Calculated properties

[r2SCAN meta-GGA] H at the Σ7(321)[-111] symmetric tilt GB in bcc W, interstitial impurity, 5.32 impurity atoms per nm²: nearest-neighbour H–W spacing (minimum) = 1.91 Å, Bader charge qB of the H impurity = -0.47 e, dilation normal to the GB plane relative to the clean GB = 0.09 Å